Computed values

Co4 P1 Si7 [P-43m] by DFT (r2SCAN) -> shear modulus 77 GPa, Young's modulus 204 GPa